{"formula": "titanium tungsten carbide (Ti3W3C5)", "sg": "Cm", "case": "+2.4% biaxial strain in the (001) plane", "xc": "PET-OMat-S (machine-learned potential)", "volume [Å³ per atom]": 11.5}
{"formula": "IrCu7 intermetallic", "sg": "P4/mmm", "xc": "SevenNet-l3i5 (machine-learned potential)", "bulk modulus [GPa]": 163}
{"formula": "silica", "sg": "Ima2", "case": "+0.5% biaxial strain in the (001) plane", "measured": "SiO2 (amorphous): electron mass = 0.5 m_e (film, tunnelling effective mass, thermally grown thin oxide, Fowler-Nordheim tunnelling)", "xc": "revPBE+D3", "remark": "doubtful: it relaxed to a cell whose proportions differ from the given one's by over 8%", "mean electron mass [electron masses]": 1.20}
{"formula": "terbium cobalt silicide (Tb3Co2Si3)", "sg": "Cmcm", "xc": "DFT-PBE", "volume [Å³ per atom]": 18.4}